With optB88-vdW, we obtain for a two-dimensional (2D) nanosheet of Ti2GeO2 (in the V2GeO2 lattice) an E_vac − E_CBM of 5.2 eV.

Calculations on a two-dimensional (2D) nanosheet of gallium selenide (-1.2% in-plane biaxial strain) with r2SCAN yield an E_vac − E_CBM of 3.4 eV.

Calculations on a two-dimensional (2D) nanosheet of zirconium tin sulfide ZrSnS4 (in-plane uniaxial ε = +1.6%, ⊥ shortest lattice translation) with HSE06@PBE yield an E_vac − E_CBM of 6.0 eV.

With PBE, we obtain for a two-dimensional (2D) nanosheet of ordered GeS0.5Se0.5 an E_vac − E_CBM of 3.3 eV.

Calculations on a two-dimensional (2D) nanosheet of magnesium bromide with MS2 yield an E_vac − E_CBM of 1.9 eV.

With HSE06@PBE, we obtain for a two-dimensional (2D) nanosheet of thallium gallium telluride (in-plane uniaxial ε = -0.75%, ⊥ shortest lattice translation) (remark: doubtful) an E_vac − E_CBM of 3.8 eV.

With PBE, we obtain for a sheet of WMoTe4 (-1.6% biaxial strain in its plane) an E_vac − E_CBM of 3.6 eV.

Calculations on a two-dimensional (2D) nanosheet of molybdenum ditelluride with HSE06@PBE yield an E_vac − E_CBM of 3.4 eV.